First-principles data

According to MACE-MPA-0 (machine-learned potential), a (001)-oriented TiTaO$_4$ surface in P2/c, no. 13 (7.5 Å slab) has a surface energy of 0.85 J/m2.